According to PBE, a (010)-oriented ordered Ge0.5Si0.5O2 surface (Cmmm, #65) (slab thickness = 6.1 Å) has an ionization energy of 7.81 eV.